{"formula": "rock-salt SnSe", "sg": "Fm-3m", "case": "(110) surface, 6.3 Å film", "measured": "SnSe (Pnma): work function 3.9 eV", "xc": "SCAN", "remark": "doubtful", "WF [eV]": 4.29}
{"formula": "orthorhombic ordered Ba₁.₅Sr₀.₅Bi", "sg": "Immm", "xc": "PET-OMAD-S (machine-learned potential)", "G_VRH [GPa]": 14.20, "E_VRH [GPa]": 35.23}
{"formula": "rhombohedral ordered Hg₀.₈Zn₀.₂S", "sg": "R3m", "xc": "Stillinger-Weber (force field)", "C44 [GPa]": 23.06}
{"formula": "(112̄0) trigonal Ga₃AsSb₂ surface", "sg": "P3m1", "case": "d_slab = 4.2 Å", "xc": "PET-MAD-S 1.6 (machine-learned potential)", "surface formation energy [J/m^2]": 0.47}
{"formula": "tetragonal Al₄CuPt", "sg": "I422", "xc": "PET-OMAD-S (machine-learned potential)", "ΔH_f [eV per atom]": -0.45}
{"formula": "(112̄0) rhombohedral ordered Al₀.₇₅In₀.₂₅As₀.₂₅Sb₀.₇₅ surface", "sg": "R3m", "case": "d_slab = 13.0 Å", "xc": "PBEsol+D3(BJ)", "remark": "doubtful: it includes the strain energy of another functional's geometry", "surface formation energy [J/m^2]": 1.13}
{"formula": "Al4PAs2Sb", "case": "(11-20) film, about 8 Å thick (on the ordered crystal's own axes)", "xc": "PBE0@PBE", "theoretical band gap E_g [eV]": 2.22}
{"formula": "RhPd", "sg": "R-3m", "case": "(10-11) surface, 4.7 Å film", "xc": "DFT (PBEsol)", "surface formation energy [J/m^2]": 2.19}
{"formula": "LaMnRuSi2", "sg": "I-4m2", "xc": "DFT (PBEsol)", "a [Å]": 4.059, "c-axis length [Å]": 10.35, "D_calc [g/cm³]": 6.842, "average nearest-neighbor distance [Å]": 2.546, "shortest interatomic distance d_min [Å]": 2.393}
{"formula": "(010) monoclinic ordered Ta₀.₅Nb₀.₅P surface", "sg": "Pc", "case": "d_slab = 9.4 Å", "xc": "DFT (PBEsol)", "surface formation energy [J/m^2]": 2.62}
{"formula": "Co2TaNb5S12", "sg": "P321", "xc": "RPBE", "density of states N(E) averaged over approximately E_F ± 0.4 eV [states/eV per atom]": 0.475}
{"formula": "Y3Sc3FeSbP", "sg": "Pm", "xc": "DFT-LDA", "theoretical band gap E_g [eV]": 0.00}
{"formula": "(112̄0) trigonal CSi₃ surface", "sg": "P3m1", "case": "d_slab = 6.8 Å", "xc": "DFT (PBEsol)", "electron affinity χ [eV]": 4.58}
{"formula": "monoclinic ordered Si₀.₅Ge₂.₅N₄", "sg": "Cc", "case": "C replacing N (site 6 of 8), 1-in-16 replacement", "xc": "r2SCAN meta-GGA", "substitutional energy [eV]": 2.82}
{"formula": "tetragonal Al₂Mo", "sg": "P4/mmm", "case": "neutral Al antisite on the Mo site, Al-rich limit, 36-atom supercell", "xc": "r2SCAN meta-GGA", "ΔE_f [eV]": -0.56}
{"formula": "trigonal ordered SbCl₁.₅I₁.₅", "sg": "P31m", "xc": "PBE+D3(BJ)", "remark": "doubtful", "harmonic average of the effective mass of holes over crystal directions [m0]": 1.687}